Simulation summary

[DD-PBE0 on HSE06 geometries] m-HfO2, Hf-site Nb paired with O-site C, charge +2, spin 1/2, on the O site with 3 Hf at a mean 2.08 Å, about C1 symmetry, nucleus: Nb with 6 O at 1.99 to 2.19 Å and 1 C at 2.02 Å, part of the defect, 2.02 Å from the atom with the most spin (remark: transition-metal guests' couplings missed their lab check; the orbital term is left out, and may be large): axial ⁹³Nb hyperfine coupling b (A∥ = a + 2b) = -14.0 MHz